Simulation summary

Compound; System; Functional; Remark; Result
Zn adatom on free-standing 1L 1H-MoS₂ with one top-face S atom exchanged for O; at the top of the penetration barrier; r²SCAN+rVV10; -; "closest Zn–Mo distance 2.47 Å; energy cost of deforming the sheet 6.69 eV"
Zn segregated to the Σ17 (530)[001] symmetrical tilt grain boundary in body-centered cubic Mo; on Mo sites, solute coverage 3.46 atoms/nm²; r2SCAN; -; "shortest Zn-Mo contact 2.49 Å; Bader charge on the zinc solute -0.38 e; increase in normal expansion over the pure, solute-free grain boundary -0.10 Å"
substitutional Zn on the Mo site at the (112)[1-10] symmetric tilt grain boundary of C11b MoSi₂; solute coverage 4.89 atoms/nm²; r2SCAN; the solute changed the boundary's structure; "shortest Zn-Mo contact 2.60 Å; shortest Zn-Si contact 2.66 Å; Bader charge on the zinc solute 0.25 e; increase in normal expansion over the pure, solute-free grain boundary 0.66 Å"